{"compound": "tetragonal SrNiPtGa2", "space_group": "P4/nmm", "method": "r²SCAN", "width of hyperbolic range [eV]": 0.00, "mean interband ε2 from 800 to 2500 nm": 38}
{"compound": "triclinic MgV6O5F19", "space_group": "P1", "method": "r²SCAN+U+rVV10", "electron mass (at 2° from b) [m_e]": 12}